Calculations on Ruddlesden-Popper Sr4Ti3O10 with 2 Sr replaced by K and 2 Ti replaced by Ta per 2 formula units (most stable configuration found, fully relaxed cell, C2 symmetry) with r²SCAN+rVV10 (remark: not checked against measurements; the Ruddlesden-Popper cell can't hold tilts that may lower it) yield a mean bond distance around K of 2.752 angstrom, a shortest K bond length of 2.551 angstrom, an effective CN of K atoms of 8.7, a maximum displacement of potassium atoms from their ideal sites of 0.13 angstrom, a mean bond distance around Sr of 2.719 angstrom and a shortest Sr bond length of 2.543 angstrom.